First-principles data

Ca3Sc3ZnS8 [R-3m] | DFT-PBEsol | density of states within about 0.4 eV of the Fermi level: 0.236 states/eV per atom
alpha′-Ag₃In [Pm3̄m, no. 221], Sr_Ag defect, sublattice concentration 1/24 | hybrid DFT (HSE06) | density of states within about 0.4 eV of the Fermi level: 0.298 states/eV per atom
In₄Sn [C2/m, no. 12], Pb_Sn defect, sublattice concentration 1/6 | DFT-PBEsol | density of states within about 0.4 eV of the Fermi level: 0.475 states/eV per atom
Ni₈BC₃ [P422, no. 89] | DFT (LDA) | density of states within about 0.4 eV of the Fermi level: 0.543 states/eV per atom
V₃SiC [Pnma, no. 62], Va_Si× defect, 40 atoms/cell | DFT-PBEsol | density of states within about 0.4 eV of the Fermi level: 0.676 states/eV per atom
Nb2Se3Te [P-6m2] | optB88-vdW | density of states within about 0.4 eV of the Fermi level: 0.799 states/eV per atom
In6P2As3Sb [P2/m], neutral As vacancy (site 1 of 2), 24-atom cell | HSE12 | density of states within about 0.4 eV of the Fermi level: 0.277 states/eV per atom
Ta₃W₅C₃N₅ [Pm, no. 6] | hybrid DFT (HSE06) | density of states within about 0.4 eV of the Fermi level: 0.335 states/eV per atom